DFT results

A neutral missing As atom (V_{As}) in NaScAs2O7 (C2, No. 5) (33 atoms per supercell) was studied in HSE06 hybrid DFT, where its average outward breathing displacement of the defect's nearest neighbours equals -0.324 angstrom and its maximum atomic displacement in the host lattice equals 1.081 angstrom.
Within GGA-PBEsol, La3InSn3 (C2/m, No. 12) is found to have a formation energy of -0.75 eV per atom.
SmOF (R-3m) was studied in r2SCAN meta-GGA, where its net magnetic moment μ equals 1.67 μB/atom.
The (110) surface of TiPt2Cu (P4/mmm) (4.6 Å film) was studied in optB88-vdW (remark: doubtful: it includes the strain energy of another functional's geometry), where its surface energy γ equals 1.59 J m-2.
a W6Ag(10-10) slab (R-3, No. 148) (10.3 Å thin film) was studied in PET-OMat-S (machine-learned potential), where its surface energy γ equals 2.54 J m-2.
Within DFT-LDA, a Ni3CuSn3(010) slab (Cm, No. 8) (8.1 Å thin film) (remark: doubtful: it includes the strain energy of another functional's geometry) is found to have a surface energy γ of 1.31 J m-2.
A Sb-on-As substitution (Sb_{As}) in MgPt5As (P4/mmm, No. 123) (substitution level 1/4) was studied in TPSS (remark: doubtful: it includes the strain energy of another functional's geometry), where its ΔE_sub equals 0.24 eV.
Within r2SCAN+D4+SOC, a neutral In vacancy in In6GaN7 (R-3) (28-atom cell, from the pure elements) (remark: doubtful: it includes the strain energy of another functional's geometry) is found to have a formation energy E_f of 4.40 eV.
Within r2SCAN meta-GGA, BaAu2InBi (I-4m2, No. 119) is found to have a DOS within ~0.4 eV of EF of 0.445 states/eV per atom.
A Zr-on-La substitution (Zr_{La}) in La2IrIn8 (Cmmm, No. 65) (substitution level 1/6) was studied in r2SCAN+SOC, where its DOS within ~0.4 eV of EF equals 0.376 states/eV per atom.
Within DFT-LDA, a Cs2CaCdI6(10-10) slab (P-3m1, No. 164) (21.4 Å thin film) is found to have a calculated minimum vertical band gap of 2.304 eV.
Within HSEsol, a Ga5NPAs3(010) slab (Cm, No. 8) (3.8 Å thin film) is found to have a calculated minimum vertical band gap of 2.792 eV.
Within rVV10, As substituting for S (site 3 of 4) in NbS2 (P-6m2) (1 in 24) is found to have a ΔE_sub of 2.00 eV.
a Mg4Au3Ga(110) slab (P4/mmm, No. 123) (11.6 Å thin film) was studied in HSE06 hybrid DFT (remark: doubtful: it includes the strain energy of another functional's geometry), where its surface energy γ equals 0.82 J m-2.
Within r2SCAN meta-GGA, a neutral Al vacancy (site 2 of 2) in Ga6Al2NP7 (Cm) (48-atom cell, from the pure elements) is found to have a formation energy E_f of 5.16 eV.
a MnCu2Ga(110) slab (Fm-3m, No. 225) (6.2 Å thin film) was studied in GGA-PBEsol, where its surface energy γ equals 1.59 J m-2.